DFT results

hexagonal Ni2In (P63/mmc)
functional: rSCAN
remark: doubtful: it includes the strain energy of another functional's geometry
ΔEf: -0.02 eV per atom